Calculations on Pd$_3$Co$_2$ (10$\bar{1}$1) in #166 (4.6 Å thick) with r2SCAN yield an average nearest-neighbor distance of 2.452 Å, a vertical distance between the film's topmost and bottommost nuclei of 3.985 Å and a smallest interatomic separation of 2.326 Å.

With HSE06, we obtain for ordered Nb$_3$In$_{0.5}$Ga$_{0.5}$ in #200 a DOS near E$_F$ (about ±0.4 eV) of 0.924 states/eV per atom.

With HSE06, we obtain for Hg$_4$Cd$_3$MgTe$_8$ in #6 a calculated largest E$_g$ near the Fermi energy of 0.832 eV and a calculated electronic gap between occupied and empty levels of 0.832 eV.

Calculations on $\mathrm{F_{O}}$ in BaP$_2$O$_4$H$_4$ in #68 (on 1 of 16 sublattice sites) with rVV10 yield a total magnetic moment per cell of 1 μ_B and a highest spin magnetic moment among all atomic sites of 0.151 μ_B.

Calculations on Mn$_2$PuSi$_2$ in #139 with OFR2 yield a calculated bandgap of 0.00 eV.

With OFR2, we obtain for $\mathrm{C_{B}}$ (site 4 of 4) in CrW$_3$B$_4$ in #1 (on 1 of 16 sublattice sites) (remark: doubtful: it includes the strain energy of another functional's geometry) a ΔE$_{sub}$ of 2.15 eV.

Calculations on $\mathrm{Se_{Te}}$ in SiTeI in #12 (x_Se = 16.7%) with r2SCAN+D3(BJ) yield a cell parameter a of 15.05 Å, a cell length b of 3.867 Å, a lattice constant c of 7.989 Å, a mean dopant–neighbour distance over the 2 closest atoms of 2.324 Å and a relative variation of the volume per atom of -1.872 %.

With r2SCAN-L, we obtain for Zr2AuAl2 in P4/mbm a DOS near E$_F$ (about ±0.2 eV) of 0.350 states/eV per atom.